Simulation summary

* cubic zinc telluride, Sb on the Zn site (Sb_Zn), overall spin moment 1 μB when the defect charge is 0, 0 μB when it is -1: r2SCAN meta-GGA (remark: one vibration describes it poorly; such barriers missed their lab check, and real ones can be far lower) classical thermal barrier for electron capture from the 1D configuration-coordinate model, starting charge state 0 0.02 eV, Marcus activation energy for electron capture by the defect in charge state 0 0.01 eV, classical h⁺ capture barrier (CCD curve crossing, q_initial = -1) 2.03 eV, Marcus activation energy for hole capture by the defect in charge state -1 0.26 eV
* dimerized Ge(100)-(2×1), θ(H) = 1 ML, one H on every dimer atom, reaction Ge-H* + GaMe3 → Ge-GaMe2* + CH4 (ligand exchange on a hydrogen-ended surface), surface cell area 1.28 nm²: rev-vdW-DF2//r²SCAN+rVV10 (remark: not checked against measurements) adsorption energy before reaction (negative if bound) -0.44 eV, ΔE_rxn from the separated reactants to the separated products -1.15 eV, energy of the adsorbed products relative to the separated reactants, before desorption -1.27 eV, product desorption energy 0.12 eV